{"formula": "kotulskite (PdTe)", "sg": "P6_3/mmc", "case": "Hf at the Pd position (Hf(Pd)), substituted fraction x = 1/16", "xc": "PET-OMat-S (machine-learned potential)", "substitution energy [eV]": -0.7}
{"formula": "Pt3Al", "sg": "Pm-3m", "case": "Cd substituting for Al, 1 in 8", "xc": "HSE06 hybrid DFT", "substitution energy [eV]": 2.4}